DFT results

Task: estimate the PBEsol (partly with r2SCAN force constants) + T-matrix and Boltzmann transport result for O on Ge's site in zinc-blende GeSi (F-43m) (ordered model, neutral, O relaxed off the site, like an interstitial beside a vacancy, 1e20 defects/cm³, 300 K, relaxation-time approximation) (remark: the same calculation in r2SCAN missed its lab check; from a small supercell, whose images affect the defect strongly; the real, disordered material conducts heat much less well; sensitive to a small gap between the defect's levels).
Answer: phonon frequency (below which 50% of the heat is carried) 1.0 THz and phonon mean free path (below which 50% of the heat is carried) 970 nm

Task: estimate the B2GP-PLYP-D3(BJ)//ωB97X-D3(BJ) result for the gas-phase dissociative ionization e⁻ + ZnEt(NHMe) → Zn(NHMe)⁺ + C2H5 + 2 e⁻ (remark: not checked against measurements; a ground state's spin is unsure).
Answer: thermochemical threshold energy at 0 K 10.54 eV

Task: estimate the rev-vdW-DF2 result for imidazole adsorbed on TiN(111), with a full layer of NH in the places of the next N (coverage 1.08 per nm², intact) (remark: not checked against measurements; an idealized termination).
Answer: adsorption energy (negative if bound) -0.37 eV

Q: What does r²SCAN give for an O atom (bonded to 2 In, 1 Ga and 1 Zn; 3.24 Å from the defect) at an O vacancy (charge +2; the missing O was bonded to 2 In and 1 Ga; nearest metals In at 2.2 Å, Ga at 2.5 Å, Zn at 3.2 Å, Zn at 3.3 Å and In at 3.3 Å) in amorphous In-Ga-Zn oxide (In:Ga:Zn = 5:1:6) (remark: such values missed their lab check; a learned potential made the glass; includes a lasting rearrangement of the glass)?
A: The quadrupole coupling C_Q of ¹⁷O is 3.95 MHz and the field-gradient asymmetry η is 0.63.

Task: estimate the scalar-relativistic MP2 result for an isolated pair of neutral H and S atoms (lowest electronic state found, relative to the separate atoms) (remark: not checked against measurements).
Answer: interaction energy (0.6 Å apart) 33.56 eV, interaction energy (0.7 Å apart) 17.53 eV, interaction energy (0.8 Å apart) 8.029 eV, interaction energy (0.9 Å apart) 2.454 eV, interaction energy (1 Å apart) -0.741 eV and interaction energy (1.1 Å apart) -2.481 eV

Q: What does ωB97M-V with measured sublimation enthalpies give for the reaction Ru(cymene)(tmm)(g) + 4 CH3CH(CH3)OH(g) → Ru(s) + 4 CH3C(CH3)O(g) + 7 C2H4(g) (cymene: p-cymene, tmm: trimethylenemethane) (remark: this method missed its lab check)?
A: The reaction enthalpy at 298 K is 4.01 eV.

Task: estimate the transition-state theory on optB88-vdW//r2SCAN+rVV10 result for dimethylbis(methylcyclopentadienyl)hafnium adsorbed on a full inhibitor layer of acetylacetone (enol) (bound by Hacac + NH2* → C5H7O2* + NH3; 3.4 per nm²), less one molecule per cell, on amorphous Si$_{3}$N$_{4}$, surface groups: 4.3 NH$_{2}$/nm² + 4.3 NH/nm² (at a gas pressure of 10 Pa, in a 1.16 nm² simulation cell) (remark: not checked against measurements; one patch of a glass that a learned potential made; the slab has a lower form; with estimated vibrations).
Answer: log10 of the equilibrium fractional coverage by the intact molecule, ignoring reactions (250 °C) -4.1

Q: What does HSE06 on r2SCAN geometries give for a Zn atom (neighbours O at 1.94, 1.94 and 1.96 Å; H at 1.74 Å; nearest metal Zn at 3.14 Å; 1.74 Å from the defect) at an O vacancy holding one H (charge +1; as H on metal; the missing O was bonded to 1 In, 2 Ga and 1 Zn; nearest metals Zn at 1.9 Å, In at 2.0 Å, Ga at 2.4 Å, Ga at 2.9 Å and Ga at 3.2 Å) in amorphous In-Ga-Zn oxide (In:Ga:Zn = 1:2:1) (remark: such values missed their lab check; a learned potential made the glass; includes a lasting rearrangement of the glass)?
A: The quadrupole coupling C_Q of ⁶⁷Zn is 17.8 MHz and the field-gradient asymmetry η is 0.47.

Q: What does r2SCAN+rVV10//rev-vdW-DF2 give for atomic chlorine adsorbed on the silicon-terminated (111) surface of C54-phase TiSi$_{2}$ precovered with 8.8 silicon atoms per square nanometer (lateral cell area: 1.36 nm²) (remark: the same calculation in rev-vdW-DF2 missed its lab check on clean surfaces)?
A: The adsorption energy (negative if bound) is -3.34 eV and the change in adsorption energy from the clean surface (positive if weaker) is -0.02 eV.

Task: estimate the HSE06 result for interstitial Na in wurtzite AlN (P63mc) (with the pure elements as reservoirs) (remark: a lower state may be missing; not checked against measurements).
Answer: formation energy with Fermi level in mid gap 4.80 eV, most stable charge with Fermi level in mid gap 1 e and formation energy with Fermi level at valence band top (charge +1) 2.00 eV

Task: estimate the optB88-vdW//rev-vdW-DF2 result for the reaction Al(CH3CH(CH2)CH3)3* → Al(CH3CH(CH2)CH3)2* + CH3CH(CH2)CH3* on Al-terminated θ-CuAl2(001) precovered with 1.1 acac per nm² (1.83 nm² cell, acac: acetylacetonate) (remark: the same calculation in rev-vdW-DF2 missed its lab check on clean surfaces' barriers; the surface itself rearranges; the barrier may be too high, as the path starts above the reactants' lowest state; the layer rearranges into a higher form than its reference, and a lower one may exist).
Answer: activation barrier from the adsorbed reactant 0.62 eV

Task: estimate the r2SCAN+rVV10 result for an orthorhombic (Pca2_1) Hf$_{0.5}$Zr$_{0.5}$O$_{2}$(001) ferroelectric capacitor with W(110) electrodes at zero bias (8 cation planes thick, ordered alloy, bcc W strained to fit the film, abrupt single-domain model, polarization counted from cubic fluorite, with Ti in place of all the outermost cations at its top interface, polarized toward the top interface, at the interface that the polarization points toward) (remark: not checked against measurements; the film reconstructed here).
Answer: areal density of contacts from the film's O to the electrode's W 12.6 per nm², shortest length of contacts from the film's O to the electrode's W 2.03 Å, mean length of contacts from the film's O to the electrode's W 2.13 Å, areal density of contacts from the film's Ti to the electrode's W 29.0 per nm², shortest length of contacts from the film's Ti to the electrode's W 2.63 Å and mean length of contacts from the film's Ti to the electrode's W 3.14 Å

Q: What does transition-state theory on r2SCAN+rVV10 give for the reaction SiH2Cl* → SiH2* + Cl* (decomposition of an adsorbed fragment; the group's Cl moves to a surface Si atom that is three or more bonds from its site, and its Si atom bonds to a surface Si atom that is two bonds from its site) at the two atoms of one dimer (Si-SiH2Cl and Si-Cl) on otherwise clean Si(001)-2×1 with one C atom in the nearest top site of the same kind that isn't bonded to the site (lateral cell area of 2.36 nm²) (remark: this method missed its lab check on barriers; a state with two lone dangling bonds may have a lower, spin-polarized form)?
A: The log10 of the rate constant of crossing the barrier in s⁻¹ (400 °C) is 7.3, the log10 of the rate constant of crossing the barrier in s⁻¹ (600 °C) is 8.4, the log10 of the rate constant of crossing the barrier in s⁻¹ (800 °C) is 9.0 and the log10 of the rate constant of crossing the barrier in s⁻¹ (1000 °C) is 9.5.

Task: estimate the transition-state theory on optB88-vdW//r2SCAN+rVV10 result for MoOCl4 adsorbed on amorphous TiO2 with 4.1 OH per nm² (1.46 nm² cell) (remark: not checked against measurements; one patch of a glass that a learned potential made).
Answer: Arrhenius activation energy of molecular desorption (250 °C) 1.06 eV, log10 of the rate constant of molecular desorption in s⁻¹ (150 °C) 5.2, log10 of the rate constant of molecular desorption in s⁻¹ (250 °C) 7.6, log10 of the rate constant of molecular desorption in s⁻¹ (350 °C) 9.3 and log10 of the rate constant of molecular desorption in s⁻¹ (450 °C) 10.4

Task: estimate the r2SCAN+rVV10 result for an antipolar Pbca HfO$_{2}$ (100) slab in vacuum (6 cation layers) (clean surfaces, biaxial strain ε = +1.5%, indices of the 10.0 × 5.2 × 5.0 Å bulk cell) (remark: not checked against measurements; it may have no barrier to the lower form; only metastable).
Answer: surface energy (mean of both faces, relative to the equally strained crystal) 2.27 J/m2, energy relative to the bulk monoclinic (P21/c) phase without strain 684.0 meV per cation, energy above the lowest structure found for this film 32 meV per cation and magnitude of the difference between its faces' vacuum levels 0.00 eV

Task: estimate the optB88-vdW result for B2 RuSi.
Answer: change in relaxed volume from rev-vdW-DF2's 1.5 %

Q: What does r2SCAN-D4//ωB97X-D3(BJ) give for the fragmentation of an isolated AlH$_{3}$(OH$_{2}$) molecule into AlH$_{3}$⁻ and H$_{2}$O upon electron attachment (remark: not checked against measurements)?
A: The thermochemical threshold energy at 0 K is 0.24 eV.

Q: What does LAK on r2SCAN geometries give for the P-4m2 phase of Si$_{3}$Ge with antimony substituted for 2.08% of its silicon atoms (7.5×10²⁰ dopants per cm³) (ordered alloy, periodic array of neutral dopants, site beside 2 Si and 2 Ge, at the undoped r2SCAN lattice, site symmetry mm2, no spin-orbit coupling) (remark: not checked against measurements; another form is close in energy, and other methods may prefer it)?
A: The number of free electrons per dopant is 1.

Q: What does B3LYP-D4/C-PCM give for the second intermediate in the aqueous cleavage of the Si-O bond of Si(OSiH3)2(OH)-OSiH3 (a cluster model of SiO2) by HF with acetic acid (3 further explicit waters, etchant at 1 mol/L, its parts already together, associative path; at this point: adduct)?
A: The Si-O distance (bond to the leaving group) is 1.865 Å, the Si-F distance (new bond) is 1.707 Å and the angle between the new bond and the bond to the leaving group is 177 degrees.

Task: estimate the scalar-relativistic Hartree-Fock result for an isolated S⁰–Re⁰ atom pair (lowest electronic state found, head-on collision, vs. center-of-mass energy) (remark: not checked against measurements).
Answer: distance of closest approach (at 300 eV) 0.822 Å, distance of closest approach (at 1000 eV) 0.584 Å and distance of closest approach (at 3000 eV) 0.4123 Å

Q: What does DD-PBE0 give for an O vacancy holding one H in amorphous In-Ga oxide (In:Ga = 3:1) (remark: a learned potential made the glass; not checked against measurements; in r2SCAN it would probably ionise first at some sites)?
A: The standard deviation over sites of the lowest single-hop barrier (charge +1, from H on metal to a hydroxyl) is 0.37 eV and the standard deviation over sites of the lowest single-hop barrier (charge +1, H moves among the metals) is 0.54 eV.

Task: estimate the r2SCAN+rVV10//rev-vdW-DF2 result for the dissociation of adsorbed CH$_{2}$CC into adsorbed CHCC and H on Ir(211) (remark: the same calculation in rev-vdW-DF2 missed its lab check).
Answer: activation barrier from the adsorbed reactant 1.12 eV

Task: estimate the r²SCAN result for Sb on Ni's site in amorphous Zr61Ni39 (mean over sites) (remark: a learned potential made the glass).
Answer: Bader charge of Sb -1.24 e, Bader volume of Sb 25.9 Å³, magnetic moment of Sb 0.0 μB and distance from Sb to its nearest atom 2.56 Å

Q: What does ωB97X-D3(BJ) give for the gas-phase reaction RuCp2 + Si(OH)3(Si(OH)3) → Ru(Si(OH)3)Cp + Si(OH)3(cyclo[CHCHCHCHCH]) (second reactant: a molecular model of an oxygen vacancy, which is an Si-Si bond; surface modeled: silica)?
A: The transition-state entropy at 298 K and 1 bar (relative to the separated reactants, singlet path, step 2 of 2) is -210.4 J/(mol K) and the zero-point contribution to the transition-state enthalpy (relative to the separated reactants, singlet path, step 2 of 2) is 7.7 kJ/mol.

Task: estimate the HSE06 ΔSCF on r2SCAN geometries result for a Zn atom (neighbours O at 1.91, 1.93 and 2.03 Å; H at 1.60 Å; nearest metal Zn at 2.61 Å; 1.6 Å from the defect) at interstitial H (charge -1; as H on metal; nearest metals Zn at 1.6 Å, Zn at 1.6 Å, Zn at 2.6 Å, Zn at 2.8 Å and Zn at 3.5 Å) in amorphous Ga-Zn-O with Ga:Zn = 1:2 (remark: not checked against measurements; a learned potential made the glass; usually not the lowest form at this charge; includes a lasting rearrangement of the glass; without the cell's charged background, about 0.2 eV higher per unit of positive charge).
Answer: core-level Zn 2p binding-energy shift (relative to its element's mean in the defect-free film) -0.05 eV

Task: estimate the PBE0-D3(BJ) result for gaseous SiMe3(hfac) (hfac: hexafluoroacetylacetonato).
Answer: dipole moment 2.51 D, HOMO energy -8.15 eV, computed HOMO-LUMO gap 5.50 eV, zero-point energy 468.5 kJ/mol, standard entropy at 298 K 601 J/(mol K) and harmonic wavenumber of the strongest infrared band 1239 cm-1

Task: estimate the ωB97M-V/SMD//B3LYP-D4 with 12 explicit outer waters result for [VOCl$_{2}$(H$_{2}$O)$_{3}$]⁺(aq) (six-coordinate octahedral, total spin 0).
Answer: total intrinsic atomic orbital charge on the outer waters 0.57 e

Q: What does ωB97M-V//ωB97X-D3(BJ) give for the gas-phase dissociation GeHF⁺ → GeH⁺ + F (remark: not checked against measurements)?
A: The dissociation energy at 0 K is 3.22 eV.

Q: What does CCSD(T)//ωB97X-D3(BJ) give for F⁺ fragment ion production via e⁻ + SeOF$_{4}$ → SeOF$_{3}$ + F⁺ + 2e⁻ in the gas phase (remark: not checked against measurements)?
A: The thermochemical threshold energy at 0 K is 20.60 eV.

Q: What does ωB97M-V//ωB97X-D3(BJ) give for gas-phase fragmentation of the Zr(O)H$_{2}$⁻ anion to O⁻ and neutral ZrH$_{2}$ (remark: not checked against measurements)?
A: The dissociation energy at 0 K is 7.69 eV.

Task: estimate the r2SCAN-D4//ωB97X-D3(BJ) result for the gas-phase dissociative ionization e⁻ + SiMe3 → SiMe2⁺ + CH3 + 2 e⁻ (remark: not checked against measurements).
Answer: thermochemical threshold energy at 0 K 10.28 eV

Q: What does r2SCAN+rVV10 give for the band of the bend of CH bonded to two C and Ru (mixed with the C-C stretch of CH bonded to two C and Ru; wag of CH2 bonded to two C; the 2nd highest in wavenumber of 5 such; one mode per cell) at the reacting site after the step O-H* + Ru(EtCp)(dmpd) → O-Ru(EtCp)* + Hdmpd (dmpd = 2,4-dimethylpentadienyl) on α-cristobalite SiO$_{2}$(101) with a single-silanol density of 4.9 nm⁻² (A$_{cell}$ = 1.6 nm²) (remark: such values missed their lab check in r2SCAN+rVV10; the product may have lower forms)?
A: The harmonic wavenumber is 1329 cm-1.